compound, system, functional, remark, free energy of adduct intermediate IM3 with respect to the isolated reactants at 25 °C [kJ mol⁻¹], "relative Gibbs free energy of transition state 4 at 25 °C (Si–O bond cleavage and H transfer, separated reactants = 0) [kJ mol⁻¹]", "ΔG(INT4) vs. separated reactants (adduct, 25 °C) [kJ mol⁻¹]", "Gibbs energy of the fifth transition state relative to the separated reactants (Si-N breaks and 2 H transfers, 25 °C) [kJ/mol]", "relative free energy of the product complex (PC) at 25 °C, with the sum of the isolated reactants set to zero [kJ mol⁻¹]"
the aqueous cleavage of the Si-N bond of SiF3-NHSiH3 (a cluster model of silicon nitride) by acid hydrolysis with H3O⁺, "2 further explicit waters, etchant at 1 mol/L, associative path", ωB97M-V/C-PCM//B3LYP-D4, this method missed its lab check, -5.7, 34.8, 16.7, 29.0, -50.5